Computed values

Crystal	Case	Method	Remark	Result
an adlayer of CH2CHCH2 on Ir(100)	1.19 nm² cell	optB88-vdW//rev-vdW-DF2	-	mean formation energy per adsorbate (0.8 per nm², against CH4(g) and H2(g)) 1.27 eV; mean formation energy per adsorbate (1.7 per nm², against CH4(g) and H2(g)) 1.28 eV; mean formation energy per adsorbate (2.5 per nm², against CH4(g) and H2(g)) 1.28 eV; mean formation energy per adsorbate (3.4 per nm², against CH4(g) and H2(g)) 1.29 eV; mean formation energy per adsorbate (4.2 per nm², against CH4(g) and H2(g)) 1.53 eV; mean formation energy per adsorbate (5.0 per nm², against CH4(g) and H2(g)) 1.87 eV
adsorbed N(CH<sub>3</sub>)<sub>2</sub> on Al/Cu-terminated η2-CuAl(001), axes b < c < a	1.23 nm² cell	RPBE//rev-vdW-DF2	not checked against measurements	mean formation energy per adsorbate (0.8 per nm², against CH4(g), NH3(g) and H2(g)) 1.76 eV; mean formation energy per adsorbate (1.6 per nm², against CH4(g), NH3(g) and H2(g)) 1.73 eV; mean formation energy per adsorbate (5.7 per nm², against CH4(g), NH3(g) and H2(g)) 2.74 eV
an adlayer of CHC on Al-terminated Ni2Al3(10-11)	1.21 nm² cell	r2SCAN+rVV10//rev-vdW-DF2	not checked against measurements; the surface itself rearranges; at best metastable in rev-vdW-DF2	mean formation energy per adsorbate (9.1 per nm², against CH4(g) and H2(g)) 3.92 eV; mean formation energy per adsorbate (10.8 per nm², against CH4(g) and H2(g)) 4.21 eV
Rh(C5H5) fragments adsorbed on Rh(100)	1.82 nm² cell	optB88-vdW//rev-vdW-DF2	not checked against measurements; lies above a mixture of thinner and denser layers in rev-vdW-DF2	mean formation energy per adsorbate (2.2 per nm², against Rh(s), CH4(g) and H2(g)) 4.50 eV
an adlayer of acac on Pt(111)	1.29 nm² cell, acac: acetylacetonate	RPBE//rev-vdW-DF2	not checked against measurements; at best metastable in rev-vdW-DF2; a forced packing, past saturation	mean formation energy per adsorbate (7.0 per nm², against CH4(g), H2O(g) and H2(g)) 9.01 eV
adlayer of iPr-amd on Al-terminated NiAl(100)	1.49 nm² cell, iPr-amd: N,N'-diisopropylacetamidinate	optB88-vdW//rev-vdW-DF2	not checked against measurements; a forced packing, past saturation	mean formation energy per adsorbate (2.7 per nm², against CH4(g), NH3(g) and H2(g)) 5.80 eV
an adlayer of ZrCp on Al-terminated D023-ZrAl3(110)	2.45 nm² cell	optB88-vdW//rev-vdW-DF2	not checked against measurements	mean formation energy per adsorbate (3.7 per nm², against Zr(s), CH4(g) and H2(g)) 3.78 eV; mean formation energy per adsorbate (4.1 per nm², against Zr(s), CH4(g) and H2(g)) 3.98 eV
an adlayer of CH on Al/Cu-terminated θ-CuAl2(101)	1.41 nm² cell	r2SCAN+rVV10//rev-vdW-DF2	not checked against measurements	mean formation energy per adsorbate (0.7 per nm², against CH4(g) and H2(g)) 1.73 eV; mean formation energy per adsorbate (2.1 per nm², against CH4(g) and H2(g)) 1.65 eV
CH<sub>3</sub>C adlayer on the Al/Ru-terminated RuAl(110) surface	1.01 nm² cell	optB88-vdW//rev-vdW-DF2	not checked against measurements; a forced packing, past saturation	mean formation energy per adsorbate (11.8 per nm², against CH4(g) and H2(g)) 2.43 eV